Formula	Space group	Case	Theory	Remark	Result
layered LiNiO2	R-3m	+3.6% biaxial strain in the (0001) plane, other dimensions held	PBE	-	electronic density of states near the Fermi level (within about 0.2 eV) 0.559 states/eV per atom; Fermi-surface average of vF 1.545 10⁵ m/s; spin polarization near the Fermi level 99.99 %; largest atomic spin magnetic moment 0.792 μ_B; E_strain 23.61 meV atom⁻¹; average in-plane stress (tensile positive) 11.38 GPa
tantalum metal	Im-3m	strained +1.12% in shear between [110] and [001]	AM05	-	electronic density of states near the Fermi level (within about 0.2 eV) 1.283 states/eV per atom; Fermi-surface average of vF 6.187 10⁵ m/s; E_strain 0.525 meV atom⁻¹; shear component of the stress tensor 0.877 GPa
W2MoTaN4	P3m1	-1.2% [1-100] uniaxial strain	PBEsol	-	electronic density of states near the Fermi level (within about 0.2 eV) 0.317 states/eV per atom; E_strain 2.543 meV atom⁻¹; uniaxial normal stress (compression negative) -6.656 GPa
TaVWN3	Amm2	+1.2% [001] uniaxial strain	TPSS	-	electronic density of states near the Fermi level (within about 0.2 eV) 0.432 states/eV per atom
ZrNbSe4	P-3m1	-	vdW-DF-cx	-	electronic density of states near the Fermi level (within about 0.2 eV) 0.475 states/eV per atom
full-Heusler MnPd2Ge	-	-	PBE	-	electronic density of states near the Fermi level (within about 0.2 eV) 0.489 states/eV per atom; Fermi-surface average of vF 5.700 10⁵ m/s; spin polarization near the Fermi level -11.56 %; largest atomic spin magnetic moment 3.814 μ_B
AuAgIn2Sn6	C2	-	PBEsol	-	electronic density of states near the Fermi level (within about 0.2 eV) 0.403 states/eV per atom
MnSnSe3	R3	ISPIN = 1	RPBE	-	electronic density of states near the Fermi level (within about 0.2 eV) 0.708 states/eV per atom
W3GeSi5	Cm	biaxially strained by +3.6% in the (001) plane	PBEsol	-	electronic density of states near the Fermi level (within about 0.2 eV) 0.190 states/eV per atom; E_strain 51.82 meV atom⁻¹; average in-plane stress (tensile positive) 15.65 GPa
VNbS4	Cmmm	2 GPa	PBEsol	-	electronic density of states near the Fermi level (within about 0.2 eV) 0.636 states/eV per atom
SrPbRu2O6	Amm2	biaxially strained by +1.6% in the (001) plane	PBE	-	electronic density of states near the Fermi level (within about 0.2 eV) 0.532 states/eV per atom
NbWS4	Cm	biaxially strained by -1.2% in the (100) plane	r²SCAN+rVV10	-	electronic density of states near the Fermi level (within about 0.2 eV) 0.428 states/eV per atom
CaCu5	P6/mmm	-	BLYP	-	electronic density of states near the Fermi level (within about 0.2 eV) 0.405 states/eV per atom
ruthenium monosilicide	P-6m2	-	PBE	-	electronic density of states near the Fermi level (within about 0.2 eV) 0.578 states/eV per atom; Fermi-surface average of vF 6.487 10⁵ m/s
Ba2BiVO6	P4/mmm	-	r2SCAN	-	electronic density of states near the Fermi level (within about 0.2 eV) 0.152 states/eV per atom
ZnPbSe2	P4mm	at 2 GPa	r²SCAN+rVV10	-	electronic density of states near the Fermi level (within about 0.2 eV) 0.185 states/eV per atom; Fermi-surface average of vF 5.326 10⁵ m/s
Co3NiSi4	R3	-	r2SCAN	-	electronic density of states near the Fermi level (within about 0.2 eV) 0.388 states/eV per atom
SrCu2Ga	R-3m	-	PBEsol	-	electronic density of states near the Fermi level (within about 0.2 eV) 0.468 states/eV per atom; Fermi-surface average of vF 6.444 10⁵ m/s
B2 cobalt aluminide	Pm-3m	-	PBE	-	electronic density of states near the Fermi level (within about 0.2 eV) 0.453 states/eV per atom; Fermi-surface average of vF 3.058 10⁵ m/s
HfTi2Si2	I4/mmm	with the lattice vectors of HfNi2Si2	r²SCAN+rVV10	-	electronic density of states near the Fermi level (within about 0.2 eV) 0.566 states/eV per atom
Ge2C3	R3m	biaxially strained by -3% in the (0001) plane	r2SCAN	doubtful	electronic density of states near the Fermi level (within about 0.2 eV) 0.141 states/eV per atom
Pt3Ni2Ge2Si3	Cmmm	4 GPa	LDA	-	electronic density of states near the Fermi level (within about 0.2 eV) 0.411 states/eV per atom
LaLi	Pm-3m	with the lattice vectors of LaMg	LDA	-	electronic density of states near the Fermi level (within about 0.2 eV) 1.645 states/eV per atom; Fermi-surface average of vF 3.439 10⁵ m/s
W2MoSi6	C2/m	+1% biaxial strain in the (001) plane	LDA	doubtful: the average over energy may be far from the value at the Fermi level itself, and can even change the other way	electronic density of states near the Fermi level (within about 0.2 eV) 0.088 states/eV per atom